r²SCAN+D3(BJ) predicts that PdNO₂F₆ (Cmmm, No. 65) (at 1.5 GPa) has a lattice constant a of 6.367 Å, a lattice constant b of 6.799 Å, a lattice constant c of 5.439 Å, a density of 3.758 g/cm³, a mean distance to the nearest neighbour of 1.645 Å and a mean distance from the Pd site to its 6 nearest neighbours of 1.874 Å.